r²SCAN run on ruthenium aluminide (RuAl) (Pm-3m, no. 221), Ti_Al + C_i defect complex, CsCl-type structure, 108-site supercell, separation 3.39 Å, 2 shared host neighbours, C with 2 Al and 4 Ru neighbours finished: shortest C-Al interatomic distance = 1.93 Å